DFT results

crystal; theory; surface energy [J/m2]
beta-BiNbO4(012); r2SCAN meta-GGA; 0.65